Calculated properties

crystal	symmetry	case	theory	remark	result
OH adsorbed on Ir(111) precovered with 1.9 acac per nm²	-	1.61 nm² cell, acac: acetylacetonate	RPBE//rev-vdW-DF2	the same calculation in rev-vdW-DF2 missed its lab check on clean surfaces	energy of formation from H2O(g) and H2(g) 0.54 eV
SiMe3(NMe2) adsorbed on bare 4H-SiC(11-20)	-	coverage 0.93 per nm², reacted: split into SiC4H12N (on C and Si) and CH3 (on Si), 1 Si-C bond opened	ωB97M-V//r²SCAN+rVV10	the same calculation in r2SCAN+rVV10 missed its lab check; other products may be lower	reactive adsorption energy relative to the gas-phase molecule (negative = exothermic) -4.52 eV
O vacancy with 2 N in place of 2 O beside it near the interface of Al2O3 on As-terminated In0.5Ga0.5As(001)	-	1.0 Å into the amorphous Al2O3 from interface 1, the upper (001) face of In0.5Ga0.5As terminated in arsenic, against Al2O3	TASK	one site in one model; shallow levels aren't counted; includes a wider rearrangement of the stack; its depth differs with its charge	stable charge state q for EF anywhere in the In0.5Ga0.5As band gap 0.00 e
Te-substituted BP (F-43m, 1.56% Te occupancy on the P site, 6.7×10²⁰ cm⁻³)	-	without spin-orbit coupling, periodic arrangement of neutral dopant atoms, undoped bulk r2SCAN cell dimensions	HSE06 on r²SCAN geometries	this method missed its lab check	optical effective mass of the undoped host in the rigid-band approximation at the same electron concentration 0.371 m₀; bare plasma energy for the same number of electrons in the rigid bands of the undoped host 1.58 eV
the gas-phase protolysis Co(Me-amd)2 + HI → Co(Me-amd)I + HMe-amd	-	HMe-amd: N,N'-dimethylacetamidine, Me-amd: N,N'-dimethylacetamidinate	ωB97X-D3(BJ)	-	bond length r(Co–N) (reactant 1, reacting bond) 2.03 Å; Co-N Mayer BO (reacting bond, reactant 1) 1.08; first reactant's Hirshfeld charge on cobalt 0.37 e; length of the reacting H–I bond in the second reactant 1.61 Å; Mayer's bond order for the reacting hydrogen-iodine bond in the second-listed reactant 0.99
non-crystalline HfO2 with 6.7 F atoms per square nanometre	-	ligand transfer F* + AlCl(CH3)2 → CH3* + AlFCl(CH3), which hands CH3 to a top Hf atom (originally bonded to 5 F and 1 O), lateral cell area of 1.19 nm²	r²SCAN+rVV10	not checked against measurements; one patch of a glass that a learned potential made; the surface is metastable, as it has a lower form	lowest bound-state energy found, referenced to the separated reactants -2.20 eV; energy of the separated products relative to the most strongly bound state found 2.53 eV
amorphous In-Ga-O with In:Ga = 1:5	-	O atom (bonded to 2 In and 1 Ga; 3.09 Å from the defect) at interstitial H (charge -1; as a hydroxyl; nearest metals Ga at 2.5 Å, In at 2.7 Å, Ga at 2.7 Å, Ga at 2.9 Å and Ga at 2.9 Å)	HSE06 on r²SCAN geometries	such values missed their lab check; a learned potential made the glass; metals trap two of the electrons, and in HSE06 such forms are almost never as stable as charge +1	¹⁷O quadrupolar coupling constant C_Q 6.14 MHz
(101) ZrO2 surface	P42/nmc	tetragonal structure, 17.8 Å slab, cut between atomic planes 1.17 Å apart, with O outermost on both sides, reconstructed in a cell of 3.60 × 12.70 Å, for the outermost O atom	r2SCAN meta-GGA	-	partial charge from Bader analysis -1.30 e; shortest O-Zr interatomic distance 2.032 Å
clean Rh(111)	-	O atom (bonded to C; O-C 1.18 Å; one of 4 alike) of intact adsorbed dicobalt hexacarbonyl tert-butylacetylene, adsorbed at an areal density of 1.01/nm²	r²SCAN+rVV10	partly dissociated, with a bond stretched by over 18%; at best metastable, as a reacted form is lower	height above the topmost non-hydrogen atom of the adsorbate-free surface 2.8 Å
S_O defect near the amorphous HfO2/1L WS2 interface	-	distance to interface 1 = 3.0 Å, in a-HfO2, Hf coordination number 3	TASK	one site in one model; one charge is only metastable; includes a wider rearrangement of the stack; not converged with the cell's size; the same calculation in HSE06 missed its lab check	thermodynamic charge transition level ε(+3/+2) relative to the valence band maximum of monolayer WS2 -0.03 eV; thermodynamic charge transition level ε(+2/+1) relative to the valence band maximum of monolayer WS2 1.80 eV
tetragonal SrTiO3	-	Ti-site vanadium, charge state 0, total spin 1/2, approximate point group C1	DD-PBE0 on HSE06 geometries	some of the distortion may be the host's own	integrated spin density summed over all O sites 0.03 electrons; integrated spin density summed over all Sr sites 0.00 electrons; integrated spin density summed over all Ti sites 0.05 electrons; integrated spin density summed over all V sites 0.92 electrons
H/Si(001)-(2×1)	-	gain peak (mostly the scissor of BH2 bonded to two Si) in the infrared difference spectrum (after less before, reacting groups only, field normal to the surface, 20 cm-1 line width) of the step BH3(g) + H* → BH2* + H2(g) (at a surface Si atom), lateral cell size 2.4 nm²	r²SCAN+rVV10	not checked against measurements; other bonds also changed, which the equation doesn't show; the product may have lower forms	gain in integrated IR intensity per cell, taken as that of one line of matching height 4.6 km/mol
H-covered Ge(001)-2×1	-	reaction H* + H* → H2(g) (recombinative desorption) at neighbouring atoms of two dimers in one row (Ge-H and Sn-H), 2.56 nm² cell	rev-vdW-DF2//r²SCAN+rVV10	r2SCAN+rVV10 missed its lab check on barriers	forward activation energy 1.08 eV; Eb,rev referenced to the adsorbed products 0.38 eV
Be-Zr co-doped h-BN-like AlN (4.17% Be, 4.17% Zr of cation sites), constrained to be planar	-	stress-free, Al44Be2Zr2N48 SQS supercell, one configuration	HSE06 on r²SCAN+rVV10 geometries	not checked against measurements	valence band top measured from that of the wurtzite phase, using anion alignment 1.17 eV; lowest unoccupied level relative to that of the wurtzite phase, aligned at the anions 0.03 eV
bare β-Mo2N(001)	-	etch step *Mo + *NH2 + HF(g) → *Mo-F + NH3(g) (HF turning NH2 into NH3; once the site has reacted with 2 HF), 1.44 nm² cell	r²SCAN+rVV10	not checked against measurements; a barrierless path may exist; a better way to the gas may need less; a higher saddle may lie on the way; its electronic state is in doubt; r2SCAN+rVV10's magnetism here may be an artefact; the surface is metastable, as it has a lower form	overall activation barrier including product desorption (maximum energy increase from any state to a subsequent one) 1.94 eV
SiI-elimination step cyclo[C(CH3)(SiI)CHCHCHCH]* → (MeCp)* + SiI* on an Si-terminated HfSi(210) slab (cell axes ordered b < c < a)	-	-	harmonic transition-state theory on RPBE//rev-vdW-DF2	-	base-10 logarithm of the forward reaction rate constant in s⁻¹ at 200 °C 7.3; base-10 logarithm of the forward reaction rate constant in s⁻¹ at 300 °C 8.3; base-10 logarithm of the forward reaction rate constant in s⁻¹ at 400 °C 9.0; log10 of the reverse reaction rate per site in s⁻¹ at unit coverages and 300 °C 5.4